{"compound": "Sn4MgCd3O8", "system": "sheet", "method": "WC", "remark": "doubtful: it includes the strain energy of another functional's geometry", "mixing enthalpy ΔH_mix with respect to SnCdO2 and SnMgO2 in the same 2D structure [meV atom⁻¹]": 3.234}